Computed values

formula	symmetry	method	atomic volume [Å3/atom]
Cs₂Mo₃As₃	P6̄m2	r2SCAN+rVV10	27.8